First-principles data

r2SCAN on HSE06 geometries run on β-Si₃N₄ [P6₃/m, No. 176], pair made of a Mg-for-Si substitution and interstitial O, charge -1, spin 1/2, about Cs symmetry, nucleus: N with 3 Si at 1.74 Å, 2.97 Å from the atom with the most spin finished: C_Q(¹⁴N) = -2.36 MHz, integrated spin magnetization in the atom's Voronoi volume = 0.018 electrons